Calculated properties

low-density a-InGaZnO4 (ρ = 4.75 g/cm³), 11 O atoms (those within 4 Å of the defect) at an O vacancy (charge +2; the missing O was bonded to 1 In and 3 Zn; nearest metals In at 2.0 Å, Zn at 2.0 Å, Zn at 2.3 Å, Zn at 3.1 Å and Zn at 3.2 Å)
functional: DFT (r2SCAN)
remark: not checked against measurements; a learned potential made the glass; without the cell's charged background, about 0.2 eV higher per unit of positive charge
average initial-state O 1s BE shift vs. the same atoms in the defect-free cell: 0.11 eV